{"formula": "ZnZrSc2", "sg": "P4/mmm", "xc": "DFT-HSE06", "ΔH_f [eV atom⁻¹]": -0.20}
{"formula": "Hf2SrBa3Se4S4", "sg": "P1", "xc": "DFT-PBEsol", "ΔH_f [eV atom⁻¹]": -1.77}
{"formula": "InScMg2", "sg": "P4/mmm", "xc": "rVV10", "ΔH_f [eV atom⁻¹]": -0.23}
{"formula": "CuKCs4O2S", "sg": "P4/mmm", "xc": "MACE-MPA-0+D3(BJ) (machine-learned potential)", "ΔH_f [eV atom⁻¹]": -1.10}